First-principles data

Calculations on the reaction Ru(tmm)(CO)3 → Ru(tmm)(CO)2* + CO* (Ru(tmm)(CO)3 = tricarbonyl(trimethylenemethane)ruthenium) at a full inhibitor layer of 2,2,6,6-tetramethyl-3,5-heptanedione (enol) (bound by Hthd → C11H19O2* + ½ H2; 1.9 per nm²), less one molecule per cell, on Ru (0001), bare (in-plane cell area 1.57 nm², pressure of the gas 10 Pa) with transition-state theory on rev-vdW-DF2//r2SCAN+rVV10 (remark: not checked against measurements; the inhibitors move aside, over an unknown barrier; with estimated vibrations) yield a log10 of the rate constant of the reverse reaction in s⁻¹ at 250 °C of 9.7 and a base-10 logarithm of the reactive sticking coefficient, 250 °C of 0.0. Calculations on the reaction RuO4 → RuO3* + O* (with further changes of bonds, opening one of the surface's Si-Si bonds, with one of its O inserted into a bond of the surface) on Si(100)-(2×1), with one H on each dimer atom (1.18 nm² cell, gas at 10 Pa) with transition-state theory on optB88-vdW//r2SCAN+rVV10 (remark: r2SCAN+rVV10 missed its lab check on sticking probabilities; a higher saddle may lie on the way; a lower, reacted state exists; a spin crossing wasn't calculated; a structure isn't fully relaxed; an unconfirmed saddle; other bonds change too; the path was followed in a higher electronic state; with estimated vibrations) yield a log10 of the rate constant of the reverse reaction in s⁻¹ at 250 °C of 11.1 and a base-10 logarithm of the reactive sticking coefficient, 250 °C of 0.0.